Computed values

V3B2 (space group P4/mbm, #127), (101) face, 5.3 Å thick layer
functional: r²SCAN
mean density of states in a window of roughly ±0.2 eV centred on EF: 0.651 states/eV per atom

Y6Ru5Ag (space group Immm, #71), (001) face, 7.2 Å thick layer
functional: PBEsol
mean density of states in a window of roughly ±0.2 eV centred on EF: 1.196 states/eV per atom

Sc2Pt5Zn, (100) film, thickness ≈ 8 Å, indices referred to the ordered cell, Ir substituted for the outermost Pt
functional: r²SCAN
mean density of states in a window of roughly ±0.2 eV centred on EF: 0.484 states/eV per atom

Ca3PdCu (space group P21/m, #11), (010) face, 6.3 Å thick layer
functional: GAM
mean density of states in a window of roughly ±0.2 eV centred on EF: 0.648 states/eV per atom

Ti3Co2Ga3 (space group P-62m, #189), (10-10) face, 11.4 Å thick layer
functional: HSE06
mean density of states in a window of roughly ±0.2 eV centred on EF: 0.481 states/eV per atom

Zr2Sn, (100) film, about 8 Å thick, with Pb for the outermost Sn
functional: WC
mean density of states in a window of roughly ±0.2 eV centred on EF: 1.290 states/eV per atom

ordered LaP0.2Sb0.8 (space group I4/mmm, #139), (110) face, 12.7 Å thick layer
functional: LDA
mean density of states in a window of roughly ±0.2 eV centred on EF: 0.131 states/eV per atom

ZrPdAg (space group P63/mmc, #194), (11-20) face, 4.7 Å thick layer
functional: HSE06
mean density of states in a window of roughly ±0.2 eV centred on EF: 0.657 states/eV per atom

MgSc2Pd3 (space group P4/mmm, #123), (101) face, 9.3 Å thick layer
functional: PBEsol
mean density of states in a window of roughly ±0.2 eV centred on EF: 0.555 states/eV per atom

Hf2TiRh3 (space group P4/mmm, #123), (110) face, 8.7 Å thick layer
functional: HSE06
mean density of states in a window of roughly ±0.2 eV centred on EF: 0.438 states/eV per atom

BaIrSnGe (space group P4/nmm, #129), (100) face, 4.2 Å thick layer
functional: PBEsol
remark: doubtful
mean density of states in a window of roughly ±0.2 eV centred on EF: 0.480 states/eV per atom

ZrSb (space group Cmcm, #63), (010) face, 15.6 Å thick layer
functional: HSE06
mean density of states in a window of roughly ±0.2 eV centred on EF: 0.519 states/eV per atom

TaMn2B4 (space group Immm, #71), (010) face, 6.2 Å thick layer
functional: vdW-DF2
mean density of states in a window of roughly ±0.2 eV centred on EF: 0.509 states/eV per atom
spin polarization near the Fermi level: -2.54 %
maximum local spin moment: 2.371 μ_B

Hf6GaBi2 (space group P-62m, #189), (10-10) face, 13.1 Å thick layer
functional: PBEsol
mean density of states in a window of roughly ±0.2 eV centred on EF: 0.922 states/eV per atom

Mg3Y3PtPd2 (space group P-62m, #189)
functional: r²SCAN
mean density of states in a window of roughly ±0.2 eV centred on EF: 0.693 states/eV per atom

CoNi2Sn4 (space group C2/m, #12), (110) face, 11.3 Å thick layer
functional: HSE03
mean density of states in a window of roughly ±0.2 eV centred on EF: 0.436 states/eV per atom